Compound, Case, Functional, Remark, "Lowest resonant phonon-scattering frequency (sharp or broad, from the scattering phase shifts) [THz]"
4H-CSi, "hydrogen interstitial (H_i), 4H phase, in the +1 charge state", PBEsol (partly with r²SCAN force constants) + T-matrix, "not checked against measurements; the defect's scattering is probably a little low; a charged defect's resonance can depend on the cell's size; rough, as an atom is too loosely held to be harmonic; rough, as it relaxed to another structure than r2SCAN's; that move may be an artifact of one k-point; rough, as its distortion may be an artifact of one k-point", 6.3